Task: estimate the r2SCAN+rVV10 result for stannite Cu2CdGeTe4(001) covered by fcc Al(100) (remark: this method failed a lab check: work of separation).
Answer: work of separation (WoS) 0.96 J/m2